Calculations on a vacuum-separated ZrO2 (001) slab containing 6 cation layers and constructed from the monoclinic structure (space group P21/c) (27 Å² surface cell, 2 H2O added to each of the top and bottom faces) with r²SCAN+rVV10 (remark: not checked against measurements; sensitive to the arrangement of H) yield an absolute electrostatic potential energy difference between the vacuum regions on either side of the slab of 0.01 eV and a change in ionization potential relative to the bare film (from the bulk VBM, averaged over both surfaces) of -1.23 eV. With LDA on r²SCAN+rVV10 geometries, we obtain for a free-standing (101) slab of tetragonal (P42/nmc) HfO2 with 5 cation layers (H2O adsorbed on both surfaces at 4 per 45 Å² each, indexed to lattice parameters 3.6, 3.6 and 5.2 Å) (remark: not checked against measurements; it may have no barrier to the lower form; some molecules are loosely bound and turn easily; sensitive to the arrangement of H; only metastable) an absolute electrostatic potential energy difference between the vacuum regions on either side of the slab of 0.20 eV.